First-principles data

| crystal | symmetry | case | functional | remark | ω_max(Γ) [cm⁻¹] |
|---|---|---|---|---|---|
| Al2RuPd | Fm-3m | on the lattice of Hf2RuPd | optB88-vdW | without LO-TO splitting | 190 |